Q: What does PBEsol on r2SCAN geometries give for the recoil ejection of O from the surface of initially clean Cu(111) with 6.1 O atoms added per nm² (outermost O atom with 3 O-Cu bonds to the surface, recoil along the outward surface normal, 0.66 nm² cell, 0 K) (remark: the same calculation in r2SCAN missed its lab check on differences between elements' cohesive energies)?
A: The frozen-atom removal energy (to take neutral O far away with every atom frozen) is 5.06 eV.

Task: estimate the HSE06 ΔSCF on r2SCAN+rVV10 geometries result for a C atom (in CH3Ga; bonded to 3 H and Ga) of the adsorbed product of the step O-H* + O-GaMe2* → (O)2GaMe* + CH4 (earlier: GaMe3 binds at O-H and loses Me as CH4) on hydroxyl-terminated wurtzite ZnO(0001) with bridging OH at a surface density of 5.6 nm⁻² (adsorbed at a surface density of 0.92 × 10¹⁴ per cm²) (remark: its lab check passed, but had no case like this; the slab has an unscreened polarization field; the slab's own field lowers the top's lines by roughly 0.2 eV against the substrate's; the product may have lower forms).
Answer: core-level C 1s binding energy (from the vacuum level of the adsorbate-free surface, calibrated to one measured line) 287.34 eV

Q: What does r2SCAN with a full core hole give for a random O atom in amorphous oxide with a metal composition of In:Ga:Zn = 2:2:1 (non-defective) (remark: such values missed their lab check; a learned potential made the glass)?
A: The onset of the O K-edge absorption (where the cross-section reaches 0.25 Mb, with 1 eV broadening, calibrated to ZnO's measured peak, mean over the 4 sites where it's bonded to 3 In and 1 Ga) is 531.79 eV, the onset of the O K-edge absorption (where the cross-section reaches 0.25 Mb, with 1 eV broadening, calibrated to ZnO's measured peak, mean over the 6 sites where it's bonded to 3 In and 1 Zn) is 531.83 eV, the onset of the O K-edge absorption (where the cross-section reaches 0.25 Mb, with 1 eV broadening, calibrated to ZnO's measured peak, mean over the 13 sites where it's bonded to 1 In and 2 Ga) is 532.38 eV, the onset of the O K-edge absorption (where the cross-section reaches 0.25 Mb, with 1 eV broadening, calibrated to ZnO's measured peak, mean over the 3 sites where it's bonded to 1 In, 2 Ga and 1 Zn) is 532.45 eV, the onset of the O K-edge absorption (where the cross-section reaches 0.25 Mb, with 1 eV broadening, calibrated to ZnO's measured peak, mean over the 8 sites where it's bonded to 1 In, 1 Ga and 1 Zn) is 531.76 eV and the onset of the O K-edge absorption (where the cross-section reaches 0.25 Mb, with 1 eV broadening, calibrated to ZnO's measured peak, mean over the 3 sites where it's bonded to 1 In, 1 Ga and 2 Zn) is 532.47 eV.

Task: estimate the r2SCAN-D4//ωB97X-D3(BJ) result for the gas-phase dissociation CoCp(PMe3) → CoCp + PMe3 (remark: not checked against measurements).
Answer: bond dissociation energy at 0 K 2.30 eV

Task: estimate the DFT (r2SCAN) result for the nitrogen self-interstitial paired with an aluminum substitutional on gallium (Nᵢ–Al_Ga) in gallium nitride (charge +1, Cs symmetry, local vibrational mode: the 6th highest of 6, in a phonon gap).
Answer: share of the mode's kinetic energy (on the defect's Al) 0.44, share of the mode's kinetic energy (on an N 1.85 Å from the defect's Al) 0.09, share of the mode's kinetic energy (on a nearby Ga, the higher in share of 2 such) 0.07, share of the mode's kinetic energy (on a nearby Ga, the lower in share of 2 such) 0.06, share of the mode's kinetic energy (on an N 1.86 Å from the defect's Al, the higher in share of 2 such) 0.04 and share of the mode's kinetic energy (on an N 1.86 Å from the defect's Al, the lower in share of 2 such) 0.03

Task: estimate the HISS result for a Si vacancy with added H near the interface of HfO2/SiO2 on Si0.75Ge0.25(001) strained to Si (d = 3.1 Å into Si₀.₇₅Ge₀.₂₅, measured from interface 1 (SiO₂ on the upper (001) face of Si₀.₇₅Ge₀.₂₅)) (remark: one site in one model; shallow levels aren't counted).
Answer: stable charge with the Fermi level at the VBM of Si0.75Ge0.25 0.00 e and stable charge with the Fermi level at the CBM of Si0.75Ge0.25 -1 e

Task: estimate the DFT (r2SCAN) result for an O vacancy holding one H in amorphous In-Ta oxide (In:Ta = 5:1) (charge state +1, H bonded to In (1.79 Å), closest O 2.41 Å away from H) (remark: a learned potential made the glass; this method's wavenumbers just missed their lab check).
Answer: highest harmonic wavenumber of H 1585 cm-1 and Bader charge of H -0.48 e

Task: estimate the PBEsol on HSE06 geometries result for a hydrogen interstitial defect paired with a calcium substitutional on aluminum (Hᵢ–Ca_Al) in aluminum nitride (charge +1, spin 1/2, about C1 symmetry, nucleus: Ca with 5 N at 2.17 to 2.86 Å, part of the defect, 2.24 Å from the atom with the most spin) (remark: the isotropic part lacks core polarization).
Answer: isotropic ⁴³Ca hyperfine coupling a 3.03 MHz and axial ⁴³Ca hyperfine coupling b (A∥ = a + 2b) -6.64 MHz

Task: estimate the hybrid DFT (HSE06) result for a phosphorus substitutional on silicon (P_Si) in zircon (ZrSiO₄) (net magnetization 1 μB (q = -2), 0 μB (q = -3), metastable geometry for q = -2) (remark: it has rearranged away from the named sites; one charge is never the lowest (negative U); such barriers missed their lab check, and real ones can be far lower).
Answer: classical capture barrier from the configuration-coordinate curves (electron capture at charge -2) 0.00 eV, Marcus capture barrier (electron capture at charge -2) 0.00 eV and Marcus capture barrier (hole capture at charge -3) 1.97 eV

Task: estimate the BEEF-vdW on rev-vdW-DF2 geometries result for an ordered monolayer of the phosphonic acid C12H11O3P (R-PO(OH)2 → RPO3H* + H*, R = biphenyl-4-yl, H* on a surface anion) on clean monoclinic ZrO₂(-111) (Γ = 4.51 molecules nm⁻², 2/cell) (remark: not checked against measurements; a proton has passed between the heads, so the equation gives their average form).
Answer: reaction energy per molecule (from the uncoated surface and the gas, negative if favourable) -2.11 eV

Q: What does LC-ωPBE + transition-state theory with a kT/h prefactor give for a Si3≡Si• dangling bond near the HfO₂/Si(001) interface (0.6 Å into the Si from interface 1, the upper (001) face of Si against HfO2, total charge 0, reaction: Si• + NH3 → Si-NH2 + H) (remark: one path at one site in one model; the bonds that change differ from those named; the released atom ends up bonded, not free; the products have a lower arrangement; not checked against measurements)?
A: The log10 of the zero-point-corrected reverse rate per second (at 125 °C) is 3.9 and the log10 of the zero-point-corrected reverse rate per second (at 400 °C) is 7.8.

Q: What does hybrid DFT (HSE06) give for a zirconium substitutional on aluminum paired with a calcium substitutional on aluminum (Zr_Al–Ca_Al) in α-alumina (charge -1, spin 1/2, about C3 symmetry, nucleus: Al with 6 O at 1.84 to 2.01 Å, 3.53 Å from the atom with the most spin, mean of 3 alike) (remark: the isotropic part lacks core polarization)?
A: The principal ²⁷Al hyperfine value (smallest in size) is 3.26 MHz, the principal ²⁷Al hyperfine value (middle in size) is 3.44 MHz and the principal ²⁷Al hyperfine value (largest in size) is 5.15 MHz.

Task: estimate the RPBE result for beryllium telluride [F-43m, no. 216].
Answer: lattice constant a 5.720 Å
In experiments on it, a = 5.626 Å (sphalerite, 298 K).

Q: What does rev-vdW-DF2 give for an ordered monolayer of the carboxylic acid C12H22O2 (R-COOH → RCOO* + ½ H2, R = undec-10-enyl) on bare Co(0001) (4.76 molecules per nm², 1 per cell) (remark: this kind of calculation missed its lab check; such changes were mostly too negative)?
A: The change in work function on coating is -1.25 eV.

Task: estimate the HSE06-D3(BJ)//r2SCAN+rVV10 with a ωB97M-V cluster correction result for the reaction Cl* + H* → HCl(g) (recombinative desorption) at the two atoms of the upper terrace's last dimer (Si-Cl and Ge-H) on otherwise H-terminated Si(001)-(2×1) with rebonded SB steps (4.73 nm² supercell) (remark: r2SCAN+rVV10 missed its lab check on barriers; no saddle was found).
Answer: activation barrier 2.74 eV

Q: What does HISS give for O-on-As defect near the interface of Al₂O₃ on an As-terminated In₀.₅Ga₀.₅As(001) substrate (4.4 Å into the In0.5Ga0.5As from interface 1, the upper As-terminated (001) face of In0.5Ga0.5As against Al2O3, at a site bonded to 2 Ga + 2 In, Fermi level at the VBM of In0.5Ga0.5As, against O2 molecules and grey As) (remark: one site in one model; includes a wider rearrangement of the stack; not checked against measurements)?
A: The formation energy (charge -1) is 0.55 eV.

Task: estimate the DFT (r2SCAN) result for the 13 O atoms (those within 4 Å of the defect) at an O vacancy holding two H (charge 0; as two H on metals; the missing O was bonded to 1 Ga and 3 Zn; nearest metals Zn at 1.6 Å, Ga at 2.0 Å, Zn at 2.2 Å, Zn at 2.3 Å and Ga at 3.3 Å) in amorphous gallium zinc oxide with an atomic Ga:Zn ratio of 1:5 (remark: not checked against measurements; a learned potential made the glass).
Answer: mean initial-state O 1s binding-energy shift (relative to the same atoms without the defect) -0.09 eV

Q: What does LAK on r2SCAN geometries give for ZnO (P63mc) with Y on 1.39% of the Zn sites (5.9×10²⁰ cm⁻³) (periodic array of neutral dopants, at the undoped r2SCAN lattice, no spin-orbit coupling) (remark: not checked against measurements)?
A: The shift of the valence band edge on doping (aligned at the host's cores) is -0.015 eV, the spectral weight kept by the valence band edge is 96 %, the share of the valence band edge on Y is 0.0 %, the shift of the conduction band edge on doping (aligned at the host's cores) is 0.015 eV, the spectral weight kept by the conduction band edge is 98 % and the share of the conduction band edge on Y is 1.0 %.

Q: What does r2SCAN on r2SCAN+rVV10 geometries give for an F atom (bonded to Si, and to Mo of the surface) of intact adsorbed SiMe3F on uncovered (110) face of molybdenum (adsorbed at a surface density of 0.89 × 10¹⁴ per cm²) (remark: at best metastable, as a reacted form is lower)?
A: The Bader charge of F (ground state) is -0.89 e, the Bader charge of F (with the core hole, counting its charge) is -0.13 e and the adsorbate's gain of Bader electrons with the core hole (which overstates the charge transfer) is 0.24.

Q: What does r2SCAN+rVV10 give for the etch step (*Ge)2GeBr2 → the surface without it + GeBr2(g) (GeBr2 leaving; once the site has reacted with 1 HBr) on bromine-terminated germanium (111) with one Ge-Br bond per top-layer atom (cell area 1.25 nm²) (remark: includes the strain of a crowded layer; its k-points omit Γ, so the gap may be too wide)?
A: The highest occupied level of the slab (before the step, relative to vacuum) is -5.82 eV and the lowest unoccupied level of the slab (before the step, relative to vacuum) is -4.51 eV.

Q: What does DFT (r2SCAN) give for P occupying a lattice site of Si with additional H near the interface between a film of Si₄O₅N₂ and its Si(001) substrate (3.5 Å deep in Si, measured from interface 1) (remark: one site in one model; not checked against measurements)?
A: The binding energy (positive if bound) relative to a free H atom (charge +1 before and after) is 1.10 eV.

Q: What does DD-r2SCAN give for a silver substitutional on gallium (Ag_Ga) in gallium arsenide (total spin moment of 1 μB in the -1 charge state and 0 μB in the -2 charge state) (remark: such values missed their lab check)?
A: The relaxation energy (charge -1, from the geometry of charge -2) is 0.09 eV, the Huang Rhys factor (charge -1, from the geometry of charge -2) is 6.4, the effective phonon energy (charge -1, along the -1/-2 configuration coordinate) is 13 meV, the relaxation energy (charge -2, from the geometry of charge -1) is 0.10 eV, the Huang Rhys factor (charge -2, from the geometry of charge -1) is 6.8 and the effective phonon energy (charge -2, along the -1/-2 configuration coordinate) is 14 meV.

Q: What does DFT (r2SCAN) give for Mn-substituted β-Ga₂O₃ (C2/m, Mn on Ga sites, Mn/(Mn+Ga) = 8.33 at.%, 3.2×10²¹ cm⁻³) (periodic array of neutral dopants, site beside 6 O, at the undoped r2SCAN lattice, lowest competing form, site symmetry 1) (remark: not checked against measurements)?
A: The energy relative to the preferred form with site symmetry m is -0.01 eV, the mean nearest-neighbor distance of Mn is 2.020 Å, the shortest nearest-neighbor distance of Mn is 1.912 Å, the longest nearest-neighbor distance of Mn is 2.217 Å, the displacement of Mn from the lattice site is 0.02 Å and the magnetic moment per dopant is 4 μB.

Task: estimate the DD-PBE0 on HSE06 geometries result for Al on Ga's site next to Zn on Ga's site in β-Ga2O3 [C2/m] (charge +1, spin 1, on the Ga site with 4 O at a mean 1.84 Å and the Ga site with 6 O at a mean 2.00 Å, about C1 symmetry, nucleus: Ga with 4 O at 1.82 to 1.92 Å, 1.92 Å from the atom with the most spin) (remark: the isotropic part lacks core polarization).
Answer: isotropic ⁶⁹Ga hyperfine coupling a -31.4 MHz and axial ⁶⁹Ga hyperfine coupling b (A∥ = a + 2b) -0.50 MHz